Calculated properties

Within SevenNet-0 (machine-learned potential), the point defect V_Sn[0] in PtSn4 (space group C2/c) (30-atom cell, Sn-rich) is found to have a defect formation energy of 0.45 eV.
Within MACE-MPA-0 (machine-learned potential), a neutral Ni interstitial in Ni2PAs (space group P3m1) (36-atom cell, from the pure elements) is found to have a defect formation energy of 0.37 eV.